{"formula": "B20 CoSi", "case": "Fe_{Co} defect", "xc": "DFT (PBEsol)", "remark": "not checked against measurements", "change in formation energy at a hydrostatic volume change of -1.5% [meV]": 10, "change in formation energy at a hydrostatic volume change of +1.5% [meV]": -10, "change in formation energy at -2% biaxial strain in the (001) plane [meV]": 17, "change in formation energy at +2% biaxial strain in the (001) plane [meV]": -16, "change in formation energy at -1% strain under uniaxial stress along [100] [meV]": 3, "change in formation energy at +1% strain under uniaxial stress along [100] [meV]": -3}